Calculated properties

* underdense amorphous InGaZnO4 of density 5.24 g/cm³, O atom (bonded to 1 Ga and 2 Zn; 3.15 Å from the defect) at interstitial H (charge -1; as a hydroxyl; nearest metals Zn at 2.4 Å, Zn at 2.5 Å, Zn at 2.6 Å, In at 3.1 Å and Ga at 3.3 Å): LAK on r2SCAN geometries (remark: such values missed their lab check; a learned potential made the glass; metals trap two of the electrons, and in HSE06 such forms are almost never as stable as charge +1; includes a lasting rearrangement of the glass; the sign means little, as η is near 1) quadrupole coupling C_Q of ¹⁷O 3.83 MHz
* surface reaction HCHO_ads → CH2_ads + O_ads on single-crystal Ru(10-15): harmonic transition-state theory on optB88-vdW//rev-vdW-DF2 (remark: the same calculation in rev-vdW-DF2 missed its lab check on barriers) log10 of the forward rate constant in s⁻¹ (200 °C) 4.9, log10 of the forward rate constant in s⁻¹ (300 °C) 6.3, log10 of the forward rate constant in s⁻¹ (400 °C) 7.2, log10 of the backward rate constant in s⁻¹ (300 °C, per site at unit coverages) -1.5, log10 of the reaction probability per collision from the gas (300 °C) 0.0